DFT results

Ba₂BN₂F (R3̄m, no. 166) / PBEsol / bulk modulus B0: 44 GPa
PtS2 on HfSe2 / HSE06 with r2SCAN's spin-orbit shift / calculated bandgap of HfSe₂: 1.13 eV / calculated bandgap of PtS₂: 2.62 eV